With r2SCAN ΔSCF on HSE06 geometries, we obtain for a Zr atom (bonded to 6 O at 2.04 to 2.36 Å; 2.1 Å from the defect's centre; 6.3 Å into the orthorhombic Hf0.5Zr0.5O2 from the interface) at an O vacancy (charge 0; 5.7 Å into the orthorhombic Hf0.5Zr0.5O2 from the interface) in a stack of orthorhombic Hf0.5Zr0.5O2(100) on amorphous SiO2 (remark: atoms' shifts narrowly missed their lab check; one small model of the interface; the alloy is an ordered stand-in) a core-level Zr 3d binding-energy shift (relative to the mean line inside the orthorhombic Hf0.5Zr0.5O2 without the defect) of -0.89 eV. With r2SCAN ΔSCF, we obtain for a Zr atom (bonded to 7 O at 2.07 to 2.32 Å; 3.7 Å into the amorphous ZrO2 from the electrode's outer plane) in a stack of amorphous ZrO2 between TiN(001) electrodes with 5.2 more O per nm² (remark: atoms' shifts narrowly missed their lab check; one small model of the interface; the shift's zero is unsure by a few tenths of an eV) a core-level shift (CLS) of Zr 3d from its mean binding energy in amorphous ZrO2 between 3 and 5.5 Å from the metal of -0.05 eV. With LAK ΔSCF on r2SCAN geometries, we obtain for a Zr atom (bonded to 4 O at 1.93 to 2.14 Å and 2 Pt at 2.78 to 2.93 Å; 2.3 Å into the amorphous ZrO2 from the electrode's outer plane) in a stack of Pt(111)/a-ZrO2/Pt(111) (remark: atoms' shifts narrowly missed their lab check; one small model of the interface; the shift's zero is unsure by a few tenths of an eV) a core-level shift (CLS) of Zr 3d from its mean binding energy in amorphous ZrO2 between 3 and 5.5 Å from the metal of -0.75 eV. With r2SCAN ΔSCF, we obtain for a H(i)-V(Zr) pair in HfZrO4 (space group Pc, No. 7) (polar orthorhombic phase, Hf and Zr in alternate (001) planes, charge -1, atom: Zr with 6 O at 2.00 to 2.27 Å, 3.7 Å from the defect) (remark: such values missed their lab check, which had only other elements) a binding-energy shift of the Zr 3d photoemission peak from its position in the defect-free material of -0.07 eV, a Zr 3d BE shift due to initial-state effects, relative to the perfect lattice of -0.08 eV and a final-state contribution to the Zr 3d core-level shift relative to the perfect crystal of 0.01 eV. Calculations on a Zr atom (bonded to 7 O at 2.08 to 2.60 Å; 3.4 Å from the defect's centre; 2.9 Å into the orthorhombic Hf0.5Zr0.5O2 from the electrode's outer plane that the polarization points towards) at H on O's site (1.1 Å outside the electrode's outer plane that the polarization points towards) in a stack of W(001)/o-Hf0.5Zr0.5O2/W(001) capacitor with an excess of 6.0 O/nm² with r2SCAN ΔSCF (remark: atoms' shifts narrowly missed their lab check; one small model of the interface; the stack has a lower, rebuilt form; includes a wider rearrangement of the stack; without the defect, a final state screened by an electron from the metal, up to 1 eV under the poorly screened one; a final state screened by an electron from the metal, up to 1 eV under the poorly screened one) yield a change in the same atom's Zr 3d binding energy on introducing the defect of 0.18 eV. Calculations on a vacancy of Zr in ZrSiO4 (space group I41/amd) (charge -4, atom: Zr with 8 O at 1.97 to 2.45 Å, 3.5 Å from the defect) with r2SCAN ΔSCF (remark: such values missed their lab check, which had only other elements) yield a binding-energy shift of the Zr 3d photoemission peak from its position in the defect-free material of -1.40 eV, a Zr 3d BE shift due to initial-state effects, relative to the perfect lattice of -1.48 eV and a final-state contribution to the Zr 3d core-level shift relative to the perfect crystal of 0.08 eV. With HSE06 ΔSCF on r2SCAN geometries, we obtain for Ru on Zr's site in monoclinic ZrO2 (space group P21/c) (charge -2, atom: Zr with 7 O at 1.97 to 2.29 Å, 3.9 Å from the defect) (remark: such values missed their lab check, which had only other elements) a binding-energy shift of the Zr 3d photoemission peak from its position in the defect-free material of -0.80 eV. With r2SCAN ΔSCF, we obtain for a H(i)-Zr(Al) pair in sapphire (Al2O3) (charge 0, atom: Zr with 1 H at 1.73 Å and 6 O at 2.02 to 2.19 Å, part of the defect) (remark: such values missed their lab check, which had only other elements) a Zr 3d binding energy minus that of zirconium substituting for aluminum in charge state +1 of -1.84 eV, a Zr 3d BE shift due to initial-state effects, relative to the Zr-on-Al defect at q = +1 of -1.66 eV and a core-hole screening contribution to the Zr 3d binding-energy shift with respect to substitutional Zr_Al with charge +1 of -0.18 eV. Calculations on a Zr atom (bonded to 7 O at 1.96 to 2.42 Å; 0.3 Å into the amorphous SiO2 from the SiO2/Hf0.5Zr0.5O2 interface nearest the channel's lower face) in a stack of Hf0.5Zr0.5O2 on Si(001) with an interfacial SiO2 layer with r2SCAN ΔSCF on HSE06 geometries (remark: atoms' shifts narrowly missed their lab check; one small model of the interface; a final state kept from drawing electrons into an empty level; includes this model's interface dipole) yield a Zr 3d chemical shift from the average binding energy in the bulk-like region of the amorphous Hf0.5Zr0.5O2 of 0.08 eV. Calculations on a Zr atom (bonded to 7 O at 2.01 to 2.72 Å; 3.9 Å from the defect's centre; 1.6 Å into the amorphous ZrO2 from the interface) at interstitial H (charge +1; 1.6 Å into the amorphous Al2O3 from the interface) in a stack of bilayer of a-ZrO2 on top of a-Al2O3 with r2SCAN ΔSCF on HSE06 geometries (remark: atoms' shifts narrowly missed their lab check; one small model of the interface) yield a zirconium 3d binding energy minus its average over the interior of the amorphous ZrO2 lacking the defect of 0.45 eV. With r2SCAN ΔSCF, we obtain for C on O's site next to Zr on Si's site in alpha-quartz SiO2 (space group P3221) (charge +2, atom: Zr with 5 O at 1.88 to 2.57 Å and 1 C at 2.24 Å, part of the defect) (remark: such values missed their lab check, which had only other elements) a Zr 3d binding energy minus that of zirconium substituting for silicon in charge state 0 of 2.14 eV, a Zr 3d BE shift due to initial-state effects, relative to the Zr-on-Si defect at q = 0 of 2.61 eV and a core-hole screening contribution to the Zr 3d binding-energy shift with respect to substitutional Zr_Si with charge 0 of -0.47 eV. Calculations on an O(i)-Zr(Hf) pair in m-HfO2 (charge +2, atom: Zr with 7 O at 2.05 to 2.41 Å, part of the defect) with PBEsol ΔSCF on r2SCAN geometries (remark: such values missed their lab check, which had only other elements) yield a Zr 3d binding energy minus that of zirconium substituting for hafnium in charge state 0 of 0.58 eV.